Simulation summary

vapor-phase ligand metathesis of W(CH₃)₃F₃ with Al(CH₃)₃ giving W(CH₃)₄F₂ and Al(CH₃)₂F by r2SCAN-D4//ωB97X-D3(BJ) (remark: not checked against measurements) → reaction enthalpy at 298 K -38.5 kJ/mol
the gas-phase oxidative addition Ir(hfac)(CO) + H2O → IrH(hfac)(OH)(CO), hfac: hexafluoroacetylacetonate by PBE0-D3(BJ)//ωB97X-D3(BJ) (remark: the same calculation in ωB97M-V missed its lab check on transition metals' reaction enthalpies) → reaction enthalpy at 298 K -116.5 kJ/mol
reaction of Hf(N(CH₃)₂)4 with Si₂H₆ in the gas phase to give HfH(N(CH₃)₂)3 and CH₃N(CH₃)SiH₂SiH₃ by PBE0-D3(BJ)//ωB97X-D3(BJ) (remark: not checked against measurements) → reaction enthalpy at 298 K 55.1 kJ/mol
gas-phase protolysis Pt(MeCp)(CH3)3 + HBr → Pt(MeCp)(CH3)2Br + CH4 by PW6B95-D3(BJ)//ωB97X-D3(BJ) (remark: the same calculation in ωB97M-V missed its lab check on transition metals' reaction enthalpies) → reaction enthalpy at 298 K -106.2 kJ/mol